r2SCAN gives cubic MoCoSi in F-43m (remark: doubtful: it includes the strain energy of another functional's geometry) a formation energy of -0.16 eV per atom.
PBE predicts that cubic V6GaPb in Pm-3 has a magnetic moment of 0.22 μB per atom.
PBE+U gives CsK2Ni2O4 in Cmcm a lattice constant a of 6.259 Å, a lattice constant b of 9.437 Å and a lattice constant c of 10.73 Å.
When ZnSe0.5Te0.5 (alloy, F-43m) is measured, the band gap is 2.12 eV. PBE predicts that rhombohedral Zn2SeTe in R3m has a calculated band gap of 0.39 eV.
PET-OMAD-S (machine-learned potential) gives hexagonal AlB2 in P6/mmm (+2.25% biaxial strain in the (10-10) plane, other dimensions held) a lowest optical phonon at the zone centre (negative if imaginary) of 243.1 cm⁻¹.
PBEsol gives orthorhombic TiGeSi in F222 (-1.5% uniaxial strain along [100]) a longest distance from Si to its first shell of neighbours of 2.794 Å and a mean transverse strain of 0.262 %.
optB88-vdW predicts that rhombohedral Sc2InGaO6 in R3 has a calculated band gap of 3.09 eV.
PBEsol gives a sheet of SbNbTe4 (+2% uniaxial strain in its plane, at right angles to a shortest lattice vector) a transverse strain in the plane of -0.589 %.